the transition state in the aqueous oxidation of the Si-Ge bond of Si(GeH3)3-GeH3 (a cluster model of SiGe) by H2SO5, 3 further explicit waters, etchant at 1 mol/L, its parts already together, one-step oxidation; at this point: Si-O forms, Ge-O forms, Si-Ge breaks, O-O breaks and 2 H transfers | B3LYP-D4/C-PCM | Si(central)–Ge(leaving) bond length 2.499 angstrom | magnitude of the imaginary frequency ν‡ 556 1/cm | r(Si–O, forming) 2.217 angstrom | attack angle relative to the bond to the leaving group 68 deg
amorphous In-Ga-Zn oxide (In:Ga:Zn = 1:1:2), O atom (bonded to 2 Ga and 1 Zn; 3.61 Å from the defect) at an O vacancy (charge +2; the missing O was bonded to 1 In and 2 Ga; nearest metals Ga at 1.8 Å, In at 2.4 Å, Ga at 2.7 Å, Ga at 3.2 Å and In at 3.6 Å) | LAK on r2SCAN geometries (remark: such values missed their lab check; a learned potential made the glass) | C_Q(¹⁷O) 5.34 MHz
one Ta adatom on unpassivated Ge(100) with buckled Ge–Ge dimers in a p(2×2) arrangement | transition-state theory on r2SCAN+rVV10 (remark: this method missed its lab check on barriers; it lies within the top layers, so is no ordinary adatom; may depend on the cell and k-mesh; assumes that the spin changes freely along the path) | hopping rate per path in the easiest direction at 25 °C 3.7e-28 s⁻¹ | hopping rate per path in the easiest direction at 100 °C 4.4e-20 s⁻¹ | hopping rate per path in the easiest direction at 250 °C 7.2e-11 s⁻¹ | hopping rate per path in the easiest direction at 400 °C 9.2e-06 s⁻¹
amorphous oxide of In and Zn in the atomic ratio 1:2, O atom (neighbours In at 2.05 Å (which has 4 O), In at 2.15 Å (5 O), In at 2.27 Å (5 O); 2.35 Å from the defect) at an O vacancy (charge +2; the missing O was bonded to 2 In and 2 Zn; nearest metals Zn at 2.2 Å, In at 2.5 Å, Zn at 2.6 Å, In at 2.6 Å and Zn at 3.3 Å), smeared by 1 eV, energy axis anchored to the peak position measured for ZnO | LAK with a full core hole on r2SCAN geometries (remark: not checked against measurements; a learned potential made the glass) | O K-edge σ$_{abs}$ at peak 1 of 3 0.97 Mb | O K-edge absorption cross section at the 2nd of 3 peaks 0.66 Mb | absolute height of the 3rd of 3 oxygen K-edge absorption peaks 0.78 Mb